Compound & Symmetry & Case & Theory & Remark & Result \\
\hline
hafnium zinc carbide (Hf$_{2}$ZnC) & No. 63 & (001) surface, 8.9 Å thick film & DFT-r2SCAN & - & E$_{surf}$ 1.86 J m-2 \\
rock-salt TiN & Fm-3m & La substituting for Ti, 1 in 27 & r²SCAN+SOC & - & density of electronic states g(E) within roughly 0.4 eV on either side of the Fermi level 0.395 states/eV per atom \\
Na$_{2}$GeS$_{3}$ & No. 14 & Te$_\text{S}$ center (5-fold site), on 1 of 12 sublattice sites & MACE-MPA-0+D3(BJ) (machine-learned potential) & - & ΔE$_{sub}$ 1.08 eV \\
magnesium titanium nitride (MgTiN$_{2}$) & No. 166 & (10-10) surface, 3.5 Å thick film & DFT-PBEsol & - & calculated electronic band gap 0.72 eV \\
zirconium tin platinum selenide (ZrSn$_{2}$PtSe$_{8}$) & No. 5 & nanosheet, 1 layer thick & rVV10 & - & cleavage energy 0.40 J m-2 \\
Ti$_{3}$Hf$_{2}$C$_{2}$N$_{3}$ & No. 44 & neutral Vac$_\text{C}$ center (next to 2 Hf and 4 Ti), 50-atom cell, μ$_{i}$ = μ$_{i}$(pure element) & DFT-r2SCAN & - & ΔE$_{f}$ 1.58 eV \\
Hf$_{3}$RuCu$_{2}$ intermetallic & No. 123 & - & DFT-PBEsol & - & bulk modulus B$_{0}$ 162 GPa \\
FrAt(110) surface & No. 221 & 16.5 Å thick film & LAK & - & conduction band minimum below the vacuum level 2.21 eV \\
gold indium antimonide (Au$_{3}$In$_{4}$Sb$_{2}$) & No. 71 & (010) surface, 7.0 Å thick film & DFT-HSE06 & doubtful: the cell's symmetry or starting geometry may have kept it from a lower structure & work function Φ 4.26 eV \\
Ce$_{2}$O$_{2}$S & No. 164 & - & HSE12s & - & maximum spin magnetic moment on a single atom 0.912 μ_B \\
MgSn2Pb2Se5 & Cm & - & r²SCAN+rVV10 & doubtful: it includes the strain energy of another functional's geometry & enthalpy of formation -0.72 eV atom⁻¹ \\
Ga$_{7}$N$_{3}$Sb$_{3}$As & No. 1 & - & DFT-PBEsol & - & average volume per atom 18.7 Å3/atom \\
VCr intermetallic & No. 74 & (110) surface, 5.8 Å thick film & DFT-r2SCAN & - & density of electronic states g(E) within roughly 0.2 eV on either side of the Fermi level 1.093 states/eV per atom \\
cesium tin antimonide (CsSnSb) & No. 186 & Si$_\text{Sb}$ center, on 1 of 8 sublattice sites & DFT-HSE06 & doubtful: it includes the strain energy of another functional's geometry & ΔE$_{sub}$ 1.52 eV \\
ordered PbS$_{0.5}$Se$_{0.25}$Te$_{0.25}$ & No. 2 & Bi$_\text{Te}$ center, on 1 of 4 sublattice sites & DFT-HSE06 & - & calculated max. energy gap near E$_{F}$ 0.643 eV; calculated HOMO-LUMO energy gap ΔE$_{HL}$ 0.000 eV \\
Y$_{8}$ZnAl$_{2}$ intermetallic & No. 2 & Lu$_\text{Y}$ center (next to 2 Al, 10 Y and 1 Zn), on 1 of 24 sublattice sites & DFT-HSE06 & - & density of electronic states g(E) within roughly 0.4 eV on either side of the Fermi level 0.766 states/eV per atom \\